| Crystal | Space group | System | Functional | Remark | Result |
|---|---|---|---|---|---|
| alpha-Al2O3 | R-3c | Ca on Al's site next to Hf on Al's site, charge -1, spin 1/2, about C3 symmetry, nucleus: Al with 6 O at 1.85 to 1.98 Å, 5.12 Å from the atom with the most spin, mean of 3 alike | hybrid DFT (HSE06) | the isotropic part lacks core polarization | principal ²⁷Al hyperfine value (smallest in size) 1.57 MHz; principal ²⁷Al hyperfine value (middle in size) 1.64 MHz; principal ²⁷Al hyperfine value (largest in size) 2.22 MHz |
| the aqueous oxidation of the Si-H bond of Si(SiH3)(SnH3)(OH)-H (a cluster model of SiGeSn) by peracetic acid | - | 3 further explicit waters, etchant at 1 mol/L, multistep oxidation | ωB97M-V/SMD//B3LYP-D4 | this method missed its lab check | electronic energy of the first intermediate relative to the separated reactants (adduct) 1.0 kJ/mol; electronic energy of the second transition state relative to the separated reactants (2 H transfers) 15.0 kJ/mol; electronic energy of the second intermediate relative to the separated reactants (adduct) -21.5 kJ/mol; electronic energy of the third transition state relative to the separated reactants (H-O forms, Si-H breaks, O-O breaks and 3 H transfers) 48.2 kJ/mol |
| Ga-Zn-O in the amorphous phase (Ga:Zn at. ratio 5:1) | - | Ga atom (bonded to 5 O at 1.87 to 2.04 Å), quenched structure 3, no defects | DFT (r2SCAN) | such values missed their lab check; a learned potential made the glass | quadrupole coupling C_Q of ⁷¹Ga 6.2 MHz; field-gradient asymmetry η 0.82 |
| a-SiO2 with F coverage of 4.1 nm⁻² | - | Si atom (bonded to 3 O and C) of intact adsorbed (3-aminopropyl)triethoxysilane, areal coverage of 0.69 per square nanometer | HSE06 ΔSCF on r²SCAN+rVV10 geometries | its lab check passed, but had no case like this; one small patch, and a learned potential made the glass; the surface is metastable, as it has a lower form | core-level Si 2p3/2 binding energy (from the vacuum level of the adsorbate-free surface, calibrated to one measured line) 107.61 eV; core-level Si 2p3/2 binding-energy shift (relative to the substrate's own line) -1.96 eV |